{"compound": "F atom loss from gaseous SiF₃O to form SiOF₂", "method": "CCSD(T)//ωB97X-D3(BJ)", "remark": "not checked against measurements", "bond dissociation energy at 0 K [eV]": 4.21}